When RbH3Cu2S2O10 (space group C2/m) is calculated with DFT (r2SCAN) (remark: not the ground state; doubtful), the orientationally averaged effective hole mass (harmonic average) is 2.999 m0.